r2SCAN+SOC gives Pd₂NiAl (No. 69) a local orbital moment on Ni for spin quantisation along the c axis of 0.062 μ_B.
HSE06+SOC gives holes in BaCu2GeS4 (P3121) a peak thermoelectric power factor per relaxation time at 900 K of 18 ×10¹⁰ W/(m K² s).
r2SCAN+SOC gives Mn₂Pd₃Au₃ (No. 71) a local orbital moment on Mn for spin quantisation along the c axis of -0.001 μ_B and an orbital moment μL of Mn for b-axis magnetisation of 0.006 μ_B.
r2SCAN+SOC gives SnGeTe₂ (No. 62) (remark: The undoped crystal's own electrons and holes change the coefficient by 10 μV/K or more up to 10¹⁸ per cm³ at 300 K, up to 10¹⁹ at 600 K and up to 10²⁰ at 900 K, and the second set's often at heavier doping and lower temperature too. Those values, of which some even have their sign reversed, hang on the gap, and on giving electrons and holes the same relaxation time. r2SCAN usually makes a gap too narrow. HSE06 gives these bands a gap of 0.47 eV) a S_undoped(300 K) with DOS scattering of -295 uV/K, a S_undoped(600 K) with DOS scattering of -196 uV/K and a S_undoped(900 K) with DOS scattering of -160 uV/K.
HSE06+SOC gives holes in SC16 GaAs (Pa-3) a thermopower at room temperature for a doping level of 1e+18 cm⁻³ of -29 uV/K, a thermopower at room temperature for a doping level of 1e+19 cm⁻³ of 182 uV/K, a thermopower at room temperature for a doping level of 1e+20 cm⁻³ of 82 uV/K and a thermopower at room temperature for a doping level of 1e+21 cm⁻³ of 28 uV/K.
r2SCAN+rVV10 with HSE06 band edges predicts that the CdTe(100)/PbTe(100) heterojunction (remark: this method missed its lab check) has a VBO (CdTe relative to PbTe) of -0.10 eV and a CBO (CdTe relative to PbTe) of 0.99 eV. Experimentally, the interface of PbTe with CdTe has a valence band offset of 0.135 eV (in size, (111) face, PbTe on CdTe(111)B, photoemission) and a conduction band offset of 1.145 eV (in size, (111) face, PbTe on CdTe(111)B, photoemission).
DFT (r2SCAN) predicts that Y₂Rh₄IrB₄ (No. 69) has an Ir-site Vzz of 19.1 ×10²¹ V/m², a ηQ(Ir) of 0.59, a magnitude of e²qQ/h at the Ir site of 376 MHz and a highest Ir NQR frequency of 199 MHz.
r2SCAN+SOC predicts that n-type conduction in Ba₅Ta₂O₉(O₂) (No. 15) has a peak thermoelectric power factor per relaxation time at room temperature of 6.8 ×10¹⁰ W/(m K² s), a peak thermoelectric power factor per relaxation time at 600 K of 13 ×10¹⁰ W/(m K² s) and a peak thermoelectric power factor per relaxation time at 900 K of 19 ×10¹⁰ W/(m K² s).
r2SCAN+SOC predicts that ScMn6P4 (P-6m2) has a local orbital moment on Sc for spin quantisation along the c axis of -0.004 μ_B.
DFT (r2SCAN) gives Fr₄OsO₆ (No. 167) an Os-site Vzz of -2.19 ×10²¹ V/m², a ηQ(Os) of 0.00, a magnitude of e²qQ/h at the Os site of 45.6 MHz and a highest Os NQR frequency of 22.8 MHz.
r2SCAN+SOC gives TiMn5Al4 (P4/mmm) a MAE per unit volume of 0.017 MJ/m³, a MCA energy of 0.0031 meV per magnetic atom, an anisotropy field Ba of 0.037 T, a magnetic hardness parameter κ of 0.13 and a theoretical (BH)_max of 34 kJ/m³.
r2SCAN+rVV10 gives CuTiSn2S5 (Cmc21) a bulk modulus B of 26.9 GPa and an elastic anisotropy (universal index) of 1.3.
r2SCAN+SOC predicts that Ti2FeNiPt2Ga2 (P-4m2) has a local orbital moment on Fe for spin quantisation along the c axis of 0.024 μ_B and an orbital moment of Fe for a-axis magnetisation of 0.025 μ_B.
DFT (r2SCAN) gives Ir-193 Moessbauer spectrometry of La₃IrIn (No. 65) a Mössbauer quadrupole splitting of iridium of -6.10 mm/s, an Ir-site Vzz of -35.9 ×10²¹ V/m² and a ηQ(Ir) of 0.81.
r2SCAN+SOC gives LiTlMnBr₄ (No. 82) a local orbital moment on Mn for spin quantisation along the c axis of 0.020 μ_B and an orbital moment of Mn for a-axis magnetisation of 0.009 μ_B.
DFT (r2SCAN) predicts that PtAu14In (Amm2) has a Pt-site Vzz of 8.43 ×10²¹ V/m² and a ηQ(Pt) of 0.10.